Calculated properties

| Compound | Symmetry | Theory | Result |
|---|---|---|---|
| hexagonal La5Sn3P | P63/mcm, No. 193 | r²SCAN | EFG Vzz (Sn) 10.9 ×10²¹ V/m²; asymmetry parameter η of the Sn EFG tensor 0.07; EFG Vzz (P) -0.97 ×10²¹ V/m²; asymmetry parameter η of the P EFG tensor 0.00 |
| tetragonal ordered CaIrGe0.5Si0.5 | P4mm, No. 99 | r²SCAN | EFG Vzz (Ge) -2.29 ×10²¹ V/m²; asymmetry parameter η of the Ge EFG tensor 0.00; Ge quadrupolar coupling constant CQ (absolute value) 10.9 MHz; position of the highest-frequency peak in the germanium NQR spectrum 1.81 MHz; EFG Vzz (Si) -0.28 ×10²¹ V/m²; asymmetry parameter η of the Si EFG tensor 0.00 |
| tetragonal La2CrPd3As4 | P-4m2, No. 115 | r²SCAN | EFG Vzz (La) 0.44 ×10²¹ V/m²; asymmetry parameter η of the La EFG tensor 0.01; La quadrupolar coupling constant CQ (absolute value) 2.19 MHz; position of the highest-frequency peak in the lanthanum NQR spectrum 0.469 MHz; EFG Vzz (Cr) 0.64 ×10²¹ V/m²; asymmetry parameter η of the Cr EFG tensor 0.00 |
| rhombohedral Ce2SF4 | R-3m, No. 166 | r2SCAN+U | EFG Vzz (S) -1.21 ×10²¹ V/m²; asymmetry parameter η of the S EFG tensor 0.12; S quadrupolar coupling constant CQ (absolute value) 2.02 MHz; position of the highest-frequency peak in the sulfur NQR spectrum 1.01 MHz |
| monoclinic C10H10FN2O2V | C2/c, No. 15 | r2SCAN+rVV10 | EFG Vzz (F) 6.25 ×10²¹ V/m²; asymmetry parameter η of the F EFG tensor 0.14 |
| orthorhombic CuSeS | Pmn21, No. 31 | r²SCAN | EFG Vzz (Cu) -1.18 ×10²¹ V/m²; asymmetry parameter η of the Cu EFG tensor 0.15; Cu quadrupolar coupling constant CQ (absolute value) 6.28 MHz; position of the highest-frequency peak in the copper NQR spectrum 3.15 MHz; EFG Vzz (Se) 41.5 ×10²¹ V/m²; asymmetry parameter η of the Se EFG tensor 0.22 |
| monoclinic SbPOF8 | P21/c, No. 14 | r2SCAN+rVV10 | EFG Vzz (O) 12.5 ×10²¹ V/m²; asymmetry parameter η of the O EFG tensor 0.05; O quadrupolar coupling constant CQ (absolute value) 7.75 MHz; position of the highest-frequency peak in the oxygen NQR spectrum 2.32 MHz |
| tetragonal RaSi2P2 | P42mc, No. 105 | r²SCAN | EFG Vzz (P) -6.92 ×10²¹ V/m²; asymmetry parameter η of the P EFG tensor 0.91 |
| tetragonal YScPd14 | P4/mmm, No. 123 | r²SCAN | EFG Vzz (Y) -0.02 ×10²¹ V/m²; EFG Vzz (Sc) -0.48 ×10²¹ V/m²; asymmetry parameter η of the Sc EFG tensor 0.00; Sc quadrupolar coupling constant CQ (absolute value) 2.54 MHz; position of the highest-frequency peak in the scandium NQR spectrum 0.544 MHz |
| orthorhombic AuIn | Cmcm, No. 63 | r²SCAN | EFG Vzz (In) 3.31 ×10²¹ V/m²; asymmetry parameter η of the In EFG tensor 0.32; In quadrupolar coupling constant CQ (absolute value) 61.8 MHz; position of the highest-frequency peak in the indium NQR spectrum 10.2 MHz |
| CsSrVI6 | C2 | r2SCAN+U+rVV10 | EFG Vzz (Cs) -2.84 ×10²¹ V/m²; asymmetry parameter η of the Cs EFG tensor 0.42; Cs quadrupolar coupling constant CQ (absolute value) 0.235 MHz; position of the highest-frequency peak in the cesium NQR spectrum 0.049 MHz; EFG Vzz (Sr) 2.18 ×10²¹ V/m²; asymmetry parameter η of the Sr EFG tensor 0.52 |
| monoclinic Sr6AgIn3 | P21/m, No. 11 | r²SCAN | EFG Vzz (Ag) 4.91 ×10²¹ V/m²; asymmetry parameter η of the Ag EFG tensor 0.36 |